Calculated properties

Fe3Ru3ScP4 in P-6m2, No. 187 / DFT-PBE / E_f -0.69 eV per atom
SnCuO2 in P4mm, No. 99 / DFT (LDA) (remark: doubtful) / average DOS within approximately ±0.2 eV of the Fermi level 0.422 states/eV per atom
ScGe2SbTe5 in P3m1, No. 156 / DFT-PBE (remark: doubtful: it includes the strain energy of another functional's geometry) / E_f -0.40 eV per atom
Mo3W2HfN6 in P-3m1, No. 164, +0.75% isotropic strain within the (11-20) plane / PET-OMAD-S (machine-learned potential) / volume per atom 10.2 Å^3/atom
SnBaBr4 in P4/nmm, No. 129, using the PbSnBr4 cell parameters / rVV10 / avg. NN distance rNN 3.002 Å / ⟨d⟩ from the Ba site to its 13 NNs 3.683 Å
Ti2SiGe3 in C2, +1% uniaxial strain along [001], other dimensions held / DFT-PBEsol / average DOS within approximately ±0.2 eV of the Fermi level 0.375 states/eV per atom
Pb5HgS3Te3 in P3m1 / PET-MAD-S 1.6 (machine-learned potential) / E_f -0.35 eV per atom
MoNbS4, 2D slab / GFN1-xTB (tight binding) / average DOS within approximately ±0.2 eV of the Fermi level 0.735 states/eV per atom